We ran PBE on a (110) slab of orthorhombic Ba-In-Bi compound Ba2InBi (Amm2) (3.6 Å film) and found that its work function is 2.5 eV. When a (010)-oriented film of BaScGeSi (about 8 Å thick (on the ordered crystal's own axes)) is calculated with PW91, the work function is 3.3 eV. We ran r2SCAN on trigonal Ni-Ru-Al compound NiRu2Al3 (P-3m1) and found that its calculated bandgap is 0.0 eV. We ran PBEsol on a (11-20) slab of hexagonal hafnium tantalum nitride (HfTaN2) (P-6m2) (9.0 Å film) and found that its work function is 4.2 eV. When Al substituting for Hg (next to 3 S and 1 Se) in Hg2Zn3S2Se3 (Cm) (1 in 6) is calculated with PBEsol (remark: doubtful: the moment doesn't fit the electron count, so bands are partly filled on this k-mesh), the total spin magnetic moment of the cell is 0.552 μ_B and the max. atomic spin moment ms is 0.046 μ_B. We ran PBE on the (11-20) surface of ScAlO3 (R-3) (7.6 Å film) and found that its mean nearest-neighbour (NN) spacing is 1.897 angstrom, its slab thickness between the outermost nuclei is 6.862 angstrom and its minimum atomic pair distance r_min is 1.788 angstrom. We ran MACE-MPA-0 (machine-learned potential) on hexagonal aluminum gallium oxide (AlGaO3) (P6_3/mmc) and found that its V/N is 10 A^3/atom. We ran PBE+D3(BJ) on a two-dimensional (2D) nanosheet of monoclinic PdTa2S2Se4 (C2/m) (1 layer) and found that its mean nearest-neighbour (NN) spacing is 2.465 angstrom, its height difference Δz between the highest and lowest atoms is 4.039 angstrom, its lattice parameter along the a axis is 3.314 angstrom and its b lattice parameter is 18.59 angstrom. When a neutral copper vacancy (12-fold site) in monoclinic Ag-Cu-Al compound AgCu4Al5 (C2/m) (30-atom cell, from the pure elements) is calculated with PET-MAD-S 1.6 (machine-learned potential), the defect formation energy is 0.8 eV. When a (11-20) slab of trigonal TaMoCN (P3m1) (5.9 Å film) is calculated with PET-MAD-S 1.6 (machine-learned potential), the γ_surf is 2.3 J/m2. When the (010) surface of Ta3CN2 (Ama2) (13.6 Å film) is calculated with PBEsol (remark: doubtful: it includes the strain energy of another functional's geometry), the γ_surf is 3.8 J/m2. When AlIn2Ga2Sb5 (P1) is calculated with PBEsol, the V/N is 31 A^3/atom. We ran r2SCAN+D3(BJ) on a two-dimensional (2D) nanosheet of 24H-CdI2 (1 layer) and found that its cleavage energy Ecl is 0.2 J/m2. When Y2O3 (Ia-3) is measured, the electron affinity is 1.84 eV. We ran PBEsol on a (0001) slab of rhombohedral yttrium oxide (Y2O3) (R-3c) (7.6 Å film) and found that its electron affinity (EA) is 1.3 eV. When a (001) slab of B33 ZrPt (8.5 Å film) is calculated with PBEsol, the average DOS within approximately ±0.2 eV of the Fermi level is 0.780 states/eV per atom. Experiment gives Co (P63/mmc) a saturation moment per atom of 1.73 μB (bulk value). When alpha-Co (P6_3/mmc) is calculated with PBE+D2, the total magnetic moment per atom is 1.6 μB per atom.